r²SCAN predicts that Pd1 Pt1 Zn1 Zr1 [I-4m2] has an absorption of a small sphere in water (400 to 700 nm) of 13 μm²/μm³ and an absorption of a small sphere in water (700 to 1350 nm) of 4.4 μm²/μm³.

r²SCAN gives Ge1 Sn1 Tb1 [Cmcm] an elastic constant (C44) of 42.9 GPa, an elastic constant (C55) of 75.7 GPa and an elastic constant (C66) of 51.2 GPa.